Computed values

| Compound | Symmetry | Case | Method | Remark | Result |
|---|---|---|---|---|---|
| a stack of MoSe2, MoSe2 and WSe2 (bottom to top) in AbA BcB CbC stacking | - | sites lettered from the bottom, anions in capitals, strained to a common lattice | HSE06 on r2SCAN+rVV10 geometries | not checked against measurements | CBM weight on layer 2 from the bottom 0.00 %; CBM weight on layer 3 from the bottom 0.00 % |
| 4H-SiC | P63mc | Re on Si's site, on the quasi-cubic site of Si, net spin 2 μB at charge +1 and 1 μB at charge 0 | hybrid DFT (HSE06) | such values missed their lab check | full width at half maximum of the emission band at 0 K for electron capture at charge +1 0.29 eV; FWHM at 0 K of the luminescence from hole capture by a centre of charge 0 0.31 eV |
| bare W(110) surface | - | reaction [C4H7O]* + MoO2Cl2 → Cl* + [C4H7O]MoO2Cl* at a full inhibitor layer of butanal (bound by butanal → C4H7O* + ½ H2; 4.0 per nm²), 1.48 nm² supercell, gas pressure 10 Pa | transition-state theory on optB88-vdW//r2SCAN+rVV10 | not checked against measurements; a higher saddle may lie on the way; with estimated vibrations | log10 k$_{fwd}$ (k$_{fwd}$ in s⁻¹, adsorbed reactant) at 400 °C 4.3 |
| CH$_4$ adsorption complex on clean Ni(111) | - | intact molecule, surface coverage 1.20 nm^-2 | rev-vdW-DF2 | the same calculation in r2SCAN+rVV10 missed its lab check | adsorption energy, negative when adsorption is favourable -0.13 eV |